We ran PET-MAD-S 1.6 (machine-learned potential) on zinc-blende GaSb [F-43m] (-2% biaxial strain in the (001) plane) and found that its softest optical mode frequency at q = 0 (negative if unstable) is 226.8 cm-1.

When ZrSiC2 [No. 160] is calculated with DFT-PBE, the mh* (harmonic average over directions) is 0.822 m0.